Simulation summary

crystal; case; method; remark; nearest-neighbor distance of the projectile at t = 129.2 fs [Å]; nearest-neighbor distance of the projectile at t = 135 fs [Å]; nearest-neighbor distance of the projectile at t = 191.3 fs [Å]; nearest-neighbor distance of the projectile at t = 243.1 fs [Å]; nearest-neighbor distance of the projectile at t = 294.7 fs [Å]; nearest-neighbor distance of the projectile at t = 346.7 fs [Å]
pristine platinum (111) surface; one impact of a neutral 6.8 eV Xe atom, incident at 45° from the normal, on a line that passes 1.31 Å from Pt at the top and 1.61 Å from Pt at the top, slab at 0 K, depths below the host's highest atom, negative above it; r²SCAN molecular dynamics; one trajectory, not a mean; 2.29; 2.30; 2.96; 3.29; 4.00; 4.67